With r2SCAN, we obtain for O at the Σ75 (3 -4 0)/(2 -11 10) 52.2° asymmetric GB in CsCl-type RuAl (lowest arrangement found, 1.5 solute atoms per nm²) (remark: not checked against measurements) a mean E_seg per solute atom (vs. most stable site in bulk RuAl, negative = bound) of -1.82 eV.